Simulation summary

## ordered Zn<sub>0.5</sub>Hg<sub>0.5</sub>S (P-4m2, No. 115), cell parameters taken from CdHgS<sub>2</sub>
PBE+D4 results
remark: doubtful: the gap is so narrow that the bands may be inverted
electron effective mass: 0.04 electron masses

## Ag<sub>3</sub>AsS<sub>3</sub> (silver orthothioarsenite) (C2/c, No. 15), under uniaxial strain of -2% in the [001] direction
DFT-LDA results
electron effective mass: 0.45 electron masses

## Sc<sub>5</sub>In<sub>2</sub>N<sub>7</sub> (R-3m, No. 166), (0001)-plane biaxial strain: +2.25%
DFT-LDA results
electron effective mass: 0.52 electron masses

## Mn2YO4 (C2/c), +1% (001) biaxial strain
DFT (PBE) results
remark: not the ground state
electron effective mass: 1.13 electron masses

## ordered SnSe<sub>1.25</sub>S<sub>0.75</sub> (Cm, No. 8), [001] axis strained by +4.5%, remaining dimensions unchanged
DFT-LDA results
remark: doubtful
electron effective mass: 0.41 electron masses

## Mg3Y2Sb4 (P-43m)
r2SCAN meta-GGA results
electron effective mass: 0.42 electron masses

## SiO<sub>2</sub> (silicon(IV) oxide) (P6<sub>2</sub>22, No. 180), (0001)-plane biaxial strain: -2%
DFT (PBE) results
electron effective mass: 0.52 electron masses
lab value: SiO2 (amorphous): electron mass = 0.5 m_e (film, tunnelling effective mass, thermally grown thin oxide, Fowler-Nordheim tunnelling)

## BaAl<sub>2</sub>HfO<sub>6</sub> (P4/mmm, No. 123)
DFT-LDA results
electron effective mass: 0.50 electron masses

## ordered Ga<sub>1.5</sub>Al<sub>0.5</sub>O<sub>3</sub> (Cm, No. 8)
PBEsol+D3(BJ) results
electron effective mass: 0.27 electron masses

## orthorhombic La<sub>2</sub>TiO<sub>5</sub>, (001)-plane biaxial strain: -2%
DFT (PBEsol) results
electron effective mass: 2.05 electron masses

## KScSiO<sub>4</sub> (P6<sub>3</sub>, No. 173), cell parameters taken from KAlSiO<sub>4</sub>
SCAN results
electron effective mass: 0.59 electron masses

## BGaAlP<sub>3</sub> (Imm2, No. 44)
DFT (PBEsol) results
electron effective mass: 0.34 electron masses

## Li5SbO (F-43m)
r2SCAN meta-GGA results
electron effective mass: 0.20 electron masses

## TaNbO<sub>5</sub> (Pm, No. 6), under uniaxial strain of -0.75% in the [100] direction
GLLB-SC results
remark: doubtful
electron effective mass: 0.73 electron masses

## ordered Sn<sub>0.5</sub>Ge<sub>0.5</sub>S<sub>2</sub> (P3m1, No. 156)
DFT-LDA results
electron effective mass: 0.32 electron masses

## Ti<sub>3</sub>Si<sub>3</sub>N<sub>8</sub> (P-6, No. 174)
DFT (PBEsol) results
electron effective mass: 1.19 electron masses

## HfSi5C6 (P3m1)
GFN1-xTB (tight binding) results
electron effective mass: 4.20 electron masses

## BiScAl<sub>2</sub>O<sub>6</sub> (I-42m, No. 121), at p = 16 GPa
BLYP results
electron effective mass: 0.32 electron masses

## Pb2HfGeN4 (Cm), +3% uniaxial strain along [100], other dimensions held
DFT (PBE) results
electron effective mass: 0.55 electron masses

## ZnCdAl4Se8 (C2)
r²SCAN+rVV10 results
electron effective mass: 0.21 electron masses

## PbCdSe<sub>2</sub> (R3m, No. 160)
DFT-LDA results
electron effective mass: 0.45 electron masses

## AgAuF<sub>4</sub> (silver tetrafluoroaurate) (I4/mcm, No. 140)
GLLB-SC results
electron effective mass: 2.36 electron masses

## BaFCl (P4/nmm, No. 129), (100)-plane biaxial strain: -1%
GLLB-SC results
electron effective mass: 0.55 electron masses

## ScInGa<sub>2</sub>O<sub>6</sub> (Cm, No. 8), ε<sub>biax</sub> = +2% in the (001) plane, all other strains zero
DFT (PBE) results
electron effective mass: 0.25 electron masses

## Ca3BN2Br3 (R32), +1% biaxial strain in the (0001) plane
r2SCAN meta-GGA results
electron effective mass: 0.40 electron masses

## ordered CdS<sub>0.4</sub>Se<sub>0.4</sub>Te<sub>0.2</sub> (I-4m2, No. 119)
mBJ results
electron effective mass: 0.19 electron masses

## KF (potassium fluoride) (Fm-3m, No. 225), under uniaxial strain of +2% in the [001] direction
PBE+D3(BJ) results
electron effective mass: 0.55 electron masses

## Ca<sub>3</sub>SnI<sub>8</sub> (P3m1, No. 156)
rev-vdW-DF2 results
electron effective mass: 0.41 electron masses

## K<sub>2</sub>SiO<sub>3</sub> (potassium metasilicate) (Cmc2<sub>1</sub>, No. 36)
DFT (PBEsol) results
electron effective mass: 0.47 electron masses

## YTaO<sub>4</sub> (yttrium orthotantalate) (Cmmm, No. 65)
DFT (PBEsol) results
remark: doubtful
electron effective mass: 0.85 electron masses

## YLiOSe (P3m1, No. 156)
DFT (PBE) results
electron effective mass: 0.83 electron masses

## Li<sub>7</sub>TaO<sub>6</sub> (R3, No. 146)
DFT (PBE) results
remark: doubtful
electron effective mass: 2.52 electron masses